First-principles data

1. CoGe4 [P3121], on the lattice of RuGe4: SevenNet-0 (machine-learned potential) C44 19.59 GPa, isotropic Poisson ratio (VRH) 0.346, aggregate compressional wave velocity V$_P$ 3.357 km s⁻¹, v$_t$ (polycrystal) 1.630 km s⁻¹, Debye temperature from elastic wave velocities 209.1 K
2. SrPbF$_6$ (strontium hexafluoroplumbate) [R$\bar{3}$]: PET-MAD-S 1.6 (machine-learned potential) C44 10.87 GPa, isotropic Poisson ratio (VRH) 0.317, aggregate compressional wave velocity V$_P$ 3.489 km s⁻¹, v$_t$ (polycrystal) 1.806 km s⁻¹, Debye temperature from elastic wave velocities 252.3 K
3. RhCo$_2$Ni$_9$ [P4/mmm]: MACE-MPA-0 (machine-learned potential) C44 136.0 GPa, isotropic Poisson ratio (VRH) 0.297, aggregate compressional wave velocity V$_P$ 6.232 km s⁻¹, v$_t$ (polycrystal) 3.348 km s⁻¹, Debye temperature from elastic wave velocities 496.2 K
4. MnFePd2Ni4 [P4/mmm]: PET-OMat-S (machine-learned potential) C44 117.4 GPa, isotropic Poisson ratio (VRH) 0.291, aggregate compressional wave velocity V$_P$ 5.457 km s⁻¹, v$_t$ (polycrystal) 2.961 km s⁻¹, Debye temperature from elastic wave velocities 424.4 K
5. CaMgPH [R$\bar{3}$m]: MACE-MPA-0+D3(BJ) (machine-learned potential) C44 47.80 GPa, isotropic Poisson ratio (VRH) 0.195, aggregate compressional wave velocity V$_P$ 6.863 km s⁻¹, v$_t$ (polycrystal) 4.226 km s⁻¹, Debye temperature from elastic wave velocities 532.6 K
6. CaRh$_3$Ge$_2$ [P6/mmm]: HISS C44 93.85 GPa, isotropic Poisson ratio (VRH) 0.269, aggregate compressional wave velocity V$_P$ 5.816 km s⁻¹, v$_t$ (polycrystal) 3.268 km s⁻¹, Debye temperature from elastic wave velocities 422.4 K
7. CaCu [Pm$\bar{3}$m]: HSE06 C44 16.54 GPa, isotropic Poisson ratio (VRH) 0.283, aggregate compressional wave velocity V$_P$ 3.984 km s⁻¹, v$_t$ (polycrystal) 2.192 km s⁻¹, Debye temperature from elastic wave velocities 253.7 K
8. GdInS$_2$ [R$\bar{3}$m]: PBEsol C44 26.08 GPa, maximum site-projected spin moment 6.771 μ_B, isotropic Poisson ratio (VRH) 0.265, aggregate compressional wave velocity V$_P$ 3.805 km s⁻¹, v$_t$ (polycrystal) 2.153 km s⁻¹, Debye temperature from elastic wave velocities 243.8 K
9. Nb10Si7 [P-31m]: PET-OMat-S (machine-learned potential) C44 87.22 GPa, isotropic Poisson ratio (VRH) 0.264, aggregate compressional wave velocity V$_P$ 6.845 km s⁻¹, v$_t$ (polycrystal) 3.876 km s⁻¹, Debye temperature from elastic wave velocities 506.6 K
10. Ir$_3$Ni [R$\bar{3}$m]: MACE-MPA-0 (machine-learned potential) C44 144.4 GPa, isotropic Poisson ratio (VRH) 0.287, aggregate compressional wave velocity V$_P$ 5.441 km s⁻¹, v$_t$ (polycrystal) 2.971 km s⁻¹, Debye temperature from elastic wave velocities 412.1 K
11. Sc3Cu4 [I4/mmm]: MACE-MPA-0 (machine-learned potential) C44 51.49 GPa, isotropic Poisson ratio (VRH) 0.281, aggregate compressional wave velocity V$_P$ 4.892 km s⁻¹, v$_t$ (polycrystal) 2.698 km s⁻¹, Debye temperature from elastic wave velocities 351.4 K
12. In$_4$B$_3$As$_7$ [R3m]: PET-OMAD-S (machine-learned potential) C44 25.46 GPa, isotropic Poisson ratio (VRH) 0.321, Vickers hardness H$_V$ from an empirical formula 4.124 GPa, aggregate compressional wave velocity V$_P$ 4.309 km s⁻¹, v$_t$ (polycrystal) 2.212 km s⁻¹, Debye temperature from elastic wave velocities 264.9 K
13. YAu$_4$Mg$_2$ [I4/mmm]: PET-OMAD-S (machine-learned potential) C44 21.27 GPa, isotropic Poisson ratio (VRH) 0.355, aggregate compressional wave velocity V$_P$ 3.470 km s⁻¹, v$_t$ (polycrystal) 1.645 km s⁻¹, Debye temperature from elastic wave velocities 207.3 K
14. NaLiNb2Te4 [P-3m1]: PET-OMat-S (machine-learned potential) C44 25.50 GPa, isotropic Poisson ratio (VRH) 0.265, aggregate compressional wave velocity V$_P$ 3.789 km s⁻¹, v$_t$ (polycrystal) 2.142 km s⁻¹, Debye temperature from elastic wave velocities 243.9 K
15. Mn$_4$SnC$_2$As [P$\bar{6}$m2]: PET-OMat-S (machine-learned potential) (remark: not the ground state) C44 48.12 GPa, isotropic Poisson ratio (VRH) 0.342, aggregate compressional wave velocity V$_P$ 5.806 km s⁻¹, v$_t$ (polycrystal) 2.843 km s⁻¹, Debye temperature from elastic wave velocities 414.9 K
16. WNbSi$_4$C$_6$ [P3m1]: SevenNet-0 (machine-learned potential) C44 63.03 GPa, isotropic Poisson ratio (VRH) 0.331, aggregate compressional wave velocity V$_P$ 7.504 km s⁻¹, v$_t$ (polycrystal) 3.768 km s⁻¹, Debye temperature from elastic wave velocities 558.1 K
17. SrHfN$_2$O$_8$ [P$\bar{3}$]: MACE-MPA-0 (machine-learned potential) C44 10.95 GPa, isotropic Poisson ratio (VRH) 0.331, aggregate compressional wave velocity V$_P$ 4.131 km s⁻¹, v$_t$ (polycrystal) 2.077 km s⁻¹, Debye temperature from elastic wave velocities 302.3 K
18. CsClF [I4/mmm]: SevenNet-0 (machine-learned potential) C44 1.46 GPa, isotropic Poisson ratio (VRH) 0.367, aggregate compressional wave velocity V$_P$ 2.385 km s⁻¹, v$_t$ (polycrystal) 1.092 km s⁻¹, Debye temperature from elastic wave velocities 117.8 K
19. Cs$_2$MnCl$_4$ (cesium tetrachloromanganate(II)) [I4/mmm]: MACE-MPA-0 (machine-learned potential) (remark: not the ground state) C44 3.19 GPa, isotropic Poisson ratio (VRH) 0.332, aggregate compressional wave velocity V$_P$ 2.824 km s⁻¹, v$_t$ (polycrystal) 1.418 km s⁻¹, Debye temperature from elastic wave velocities 147.9 K
20. YCuZnGe2 [I4mm]: PET-OMat-S (machine-learned potential) C44 29.49 GPa, isotropic Poisson ratio (VRH) 0.380
21. Ge$_3$Si$_3$C$_4$ [R3m]: SevenNet-l3i5 (machine-learned potential) C44 15.29 GPa, isotropic Poisson ratio (VRH) 0.356
22. Zr$_2$PtPdGa$_2$ [P$\bar{6}$m2]: SevenNet-l3i5 (machine-learned potential) C44 21.22 GPa, isotropic Poisson ratio (VRH) 0.402, aggregate compressional wave velocity V$_P$ 4.185 km s⁻¹, v$_t$ (polycrystal) 1.695 km s⁻¹, Debye temperature from elastic wave velocities 219.7 K
23. In$_4$B$_2$As$_5$Sb [P3m1]: PBEsol C44 20.42 GPa, isotropic Poisson ratio (VRH) 0.344, Vickers hardness H$_V$ from an empirical formula 3.202 GPa, aggregate compressional wave velocity V$_P$ 3.984 km s⁻¹, v$_t$ (polycrystal) 1.944 km s⁻¹, Debye temperature from elastic wave velocities 225.1 K
24. LaCoSiP [P4/nmm]: PET-OMat-S (machine-learned potential) C44 40.19 GPa, isotropic Poisson ratio (VRH) 0.264, aggregate compressional wave velocity V$_P$ 5.355 km s⁻¹, v$_t$ (polycrystal) 3.032 km s⁻¹, Debye temperature from elastic wave velocities 377.4 K